Computed values

When AsGeNb (#107) is calculated with HSE06, the average volume per atom is 16.1 A^3/atom.
When GeMg2Se4 (#227) is calculated with PBEsol, the average volume per atom is 22.8 A^3/atom.
When AlHfSi (#43) is calculated with optB88-vdW, the average volume per atom is 17.6 A^3/atom.
When Al3CuRu2 (#65) (at a pressure of 7.5 GPa) is calculated with LDA, the density of electronic states g(E) within roughly 0.2 eV on either side of the Fermi level is 0.309 states/eV per atom.
When CaCdOSe (#186) is calculated with r2SCAN, the ΔEf is -1.84 eV per atom.
We ran r2SCAN on LiO3Ru (#47) and found that its ΔEf is -1.23 eV per atom.
When I5LiSn2 (#5) is calculated with GW (G0W0 from r2SCAN), the calculated minimum direct band gap is 2.076 eV.
When HfPtSi (Pnma) is calculated with r2SCAN, the bulk modulus K is 208 GPa.
We ran PBEsol on Cl2HK (#166) (remark: without LO-TO splitting) and found that its highest-frequency Γ mode without LO–TO splitting is 967 cm⁻¹.
We ran PBEsol on BaF6Pb (#166) (remark: without LO-TO splitting) and found that its highest-frequency Γ mode without LO–TO splitting is 512 cm⁻¹.
When BeCu2Se4Sn (#121) (lattice parameters set to BeCu2SnS4 values) is calculated with PBEsol (remark: without LO-TO splitting), the highest-frequency Γ mode without LO–TO splitting is 683 cm⁻¹.
When ordered Si0.5Sn0.5 (#24) is calculated with GFN1-xTB (tight binding) (remark: doubtful: it relaxed to a cell whose proportions differ from the given one's by over 8%), the average volume per atom is 25.3 A^3/atom.